Computed values

When the cleavage of the Si–N bond of the silicon nitride cluster model Si(OH)₃-NH₂ by HF in aqueous solution (2 additional explicit H₂O, etchant at 1 mol L⁻¹, associative reaction path) is calculated with DLPNO-CCSD(T)/CBS//B3LYP-D4 plus ωB97M-V/SMD solvation (remark: this method missed its lab check), the ΔG of the reactant complex vs. separated reactants (25 °C) is 9.4 kJ/mol, the relative Gibbs energy of TS1 (Si-F formation, 25 °C, separated reactants taken as zero) is 26.9 kJ/mol, the Gibbs energy of the addition intermediate at 25 °C measured from the isolated reactants is -47.8 kJ/mol, the ΔG of TS2 vs. separated reactants (Si–N cleavage, 25 °C) is -26.0 kJ/mol and the Gibbs free energy of the product complex relative to the separated reactants at 25 °C is -49.8 kJ/mol.